## dissociative electron attachment to gas-phase AlCl2(OSiH3) yielding AlCl(OSiH3)⁻ + Cl
CCSD(T)//ωB97X-D3(BJ) results
remark: not checked against measurements
thermochemical threshold energy at 0 K: 2.86 eV

## the gas-phase dissociative electron attachment e⁻ + VMe2 → VMe⁻ + CH3
ωB97M-V//ωB97X-D3(BJ) results
remark: not checked against measurements
thermochemical threshold energy at 0 K: 1.81 eV

## dissociative electron capture by gaseous SF5Br to give SF5 + Br⁻
r2SCAN-D4//ωB97X-D3(BJ) results
remark: not checked against measurements
thermochemical threshold energy at 0 K: -1.55 eV

## gas-phase ion-pair formation e⁻ + Se(vinyl)Cl → SeCl⁻ + C2H3⁺ + e⁻
r2SCAN-D4//ωB97X-D3(BJ) results
remark: not checked against measurements
thermochemical threshold energy at 0 K: 9.32 eV

## the gas-phase dissociative ionization e⁻ + Si(CF3)Cl → SiCl + CF3⁺ + 2 e⁻
CCSD(T)//ωB97X-D3(BJ) results
remark: not checked against measurements
thermochemical threshold energy at 0 K: 11.98 eV

## gas-phase dissociative electron attachment e⁻ + HfEtCl3 → HfEtCl2⁻ + Cl
r2SCAN-D4//ωB97X-D3(BJ) results
remark: not checked against measurements
thermochemical threshold energy at 0 K: 4.60 eV

## gas-phase ion-pair formation e⁻ + SiMe2Cl → SiMeCl⁺ + CH3⁻ + e⁻
B2GP-PLYP-D3(BJ)//ωB97X-D3(BJ) results
remark: not checked against measurements
thermochemical threshold energy at 0 K: 10.91 eV

## dissociative electron capture by gaseous WO2(OH) to give WO(OH) + O⁻
CCSD(T)//ωB97X-D3(BJ) results
remark: not checked against measurements
thermochemical threshold energy at 0 K: 5.81 eV